crystal & space group & functional & result \\
\hline
Sn4C2TeSe & No. 187 & HSE06 hybrid DFT & mean atomic volume 20.0 Å^3/atom \\
PdNi2In & No. 123 & DFT (PBEsol) & elastic stiffness constant C12 150.3 GPa; elastic stiffness constant C13 148.9 GPa; elastic stiffness constant C33 203.4 GPa; elastic stiffness constant C44 97.18 GPa; largest on-site spin moment 0.279 μ_B; νH 0.335 \\